Simulation summary

DFT (r2SCAN) predicts that GdPd$_2$Al$_3$ in #191 (remark: the magnetic order is undecided) has a net magnetic moment μ of 0.0 μ_B/atom. DFT (r2SCAN) predicts that ZrP$_4$O$_{12}$ in #60 has a net magnetic moment μ of 0.0 μ_B/atom. r2SCAN+rVV10 gives Cs$_2$ZnSnTe$_4$ in #121 a net magnetic moment μ of 0.0 μ_B/atom. DFT (r2SCAN) predicts that Ti$_3$GaC in #221 has a net magnetic moment μ of 0.0 μ_B/atom. DFT (r2SCAN) predicts that Ca$_2$BiVO$_6$ in #36 has a net magnetic moment μ of 0.0 μ_B/atom. DFT (r2SCAN) predicts that ScRhGe in #62 has a net magnetic moment μ of 0.0 μ_B/atom. r2SCAN+rVV10 gives La$_3$Sb$_2$S in #164 a net magnetic moment μ of 0.0 μ_B/atom. r2SCAN+rVV10 gives lanthanum stannate (La$_2$Sn$_2$O$_7$) in #12 a net magnetic moment μ of 0.0 μ_B/atom. DFT (r2SCAN) gives MgZr$_2$Cu in #123 a net magnetic moment μ of 0.0 μ_B/atom. DFT (r2SCAN) gives Ti$_3$Ge in #82 (remark: the magnetic order is undecided) a net magnetic moment μ of 0.0 μ_B/atom. r2SCAN+rVV10 predicts that Cr$_2$VO$_8$ in #12 (remark: the magnetic order is undecided) has a net magnetic moment μ of 0.1 μ_B/atom. hybrid DFT (HSE06) predicts that KCuO in #139 has a net magnetic moment μ of 0.0 μ_B/atom. hybrid DFT (HSE06) predicts that In$_{17}$Mo$_3$SbO$_{36}$ in #1 has a net magnetic moment μ of 0.0 μ_B/atom. r2SCAN+rVV10 predicts that Hg4TeSe2S in I-42m has a net magnetic moment μ of 0.0 μ_B/atom. r2SCAN+rVV10 gives Ge$_5$Se$_7$ in #12 a net magnetic moment μ of 0.0 μ_B/atom. DFT (r2SCAN) gives Sr$_2$Ca$_4$N$_3$Cl$_3$ in #164 a net magnetic moment μ of 0.0 μ_B/atom. r2SCAN+rVV10 gives G-phase Mg$_6$Ni$_{16}$Si$_7$ a net magnetic moment μ of 0.0 μ_B/atom. r2SCAN+rVV10 gives Ba$_2$BN$_2$Br in #166 a net magnetic moment μ of 0.0 μ_B/atom. DFT (r2SCAN) gives Er$_2$AgAl$_3$ in #166 (remark: 4f moments left out) a net magnetic moment μ of 0.0 μ_B/atom. DFT (r2SCAN) predicts that PaCoAs in #156 has a net magnetic moment μ of 0.0 μ_B/atom. HSE06+D3 predicts that pyrite ruthenium(IV) sulfide has a net magnetic moment μ of 0.0 μ_B/atom. hybrid DFT (HSE06) predicts that Ba3Ga3Ge2TaO14 in P321 has a net magnetic moment μ of 0.0 μ_B/atom. r2SCAN+rVV10 gives LiPuGa4 in P-6m2 (remark: the magnetic order is undecided) a net magnetic moment μ of 0.9 μ_B/atom. hybrid DFT (HSE06) gives ordered Ga$_{0.25}$Al$_{0.75}$N in #8 a net magnetic moment μ of 0.0 μ_B/atom.